First-principles data

## 2H-MoS2, C-Se pair (C_{S}–Se_{S}), 2H polytype, at the measured lattice, charge 0, C3v symmetry, atom: the defect's C, with 3 Mo as neighbours
r2SCAN results
on-site force constant along the stiffest axis (all other atoms fixed): 16.5 eV/Å²
on-site force constant along the intermediate principal axis (all other atoms fixed): 16.1 eV/Å²
on-site IFC (softest axis, other atoms fixed): 13.5 eV/Å²

## w-AlN, Ge-N pair (Ge_{Al}–N_{i}), charge 0, Cs symmetry, atom: the defect's N, with 1 N, 1 Ge and 3 Al as neighbours
r2SCAN results
on-site force constant along the stiffest axis (all other atoms fixed): 48.7 eV/Å²
on-site force constant along the intermediate principal axis (all other atoms fixed): 24.3 eV/Å²
on-site IFC (softest axis, other atoms fixed): 4.95 eV/Å²

## bixbyite In2O3, Si-Ti pair (Si_{In}–Ti_{In}), charge +2, C1 symmetry, atom: the defect's Si, with 4 O as neighbours
r2SCAN results
on-site force constant along the stiffest axis (all other atoms fixed): 35.0 eV/Å²
on-site force constant along the intermediate principal axis (all other atoms fixed): 32.8 eV/Å²
on-site IFC (softest axis, other atoms fixed): 28.6 eV/Å²

## wurtzite GaN, S substitutional on N (S_{N}), charge +1, C3v symmetry, atom: the defect's S, with 4 Ga as neighbours
r2SCAN results
on-site force constant along the stiffest axis (all other atoms fixed): 17.2 eV/Å²
on-site force constant along the intermediate principal axis (all other atoms fixed): 16.7 eV/Å²
on-site IFC (softest axis, other atoms fixed): 16.6 eV/Å²

## HfO2 (Pca21), C on O's site next to Sr on Hf's site, charge +1, at a 3-fold site of O, C1 symmetry, atom: the defect's C, with 2 O, 2 Hf and 1 Sr as neighbours
r2SCAN results
on-site force constant along the stiffest axis (all other atoms fixed): 35.7 eV/Å²
on-site force constant along the intermediate principal axis (all other atoms fixed): 29.9 eV/Å²
on-site IFC (softest axis, other atoms fixed): 9.47 eV/Å²

## hexagonal La2O3 (P-3m1), F on O's site next to Si on La's site, charge +2, at a 6-fold site of O, Cs symmetry, atom: the defect's Si, with 4 O as neighbours
r2SCAN results
on-site force constant along the stiffest axis (all other atoms fixed): 43.0 eV/Å²
on-site force constant along the intermediate principal axis (all other atoms fixed): 42.7 eV/Å²
on-site IFC (softest axis, other atoms fixed): 33.9 eV/Å²

## rutile GeO2, As-H pair (As_{Ge}–H_{i}), charge 0, C1 symmetry, atom: the defect's H, with 1 O as neighbours
r2SCAN results
on-site force constant along the stiffest axis (all other atoms fixed): 40.7 eV/Å²
on-site force constant along the intermediate principal axis (all other atoms fixed): 6.17 eV/Å²
on-site IFC (softest axis, other atoms fixed): 1.84 eV/Å²
H − D isotopic difference in harmonic zero-point vibrational energy (ZPVE): 94 meV

## wurtzite ZnO (P63mc), Cu on Zn's site next to interstitial Li, charge 0, Cs symmetry, atom: the defect's Li, with 4 O, 1 Cu and 3 Zn as neighbours
r2SCAN results
on-site force constant along the stiffest axis (all other atoms fixed): 8.88 eV/Å²
on-site force constant along the intermediate principal axis (all other atoms fixed): 7.96 eV/Å²
on-site IFC (softest axis, other atoms fixed): 3.64 eV/Å²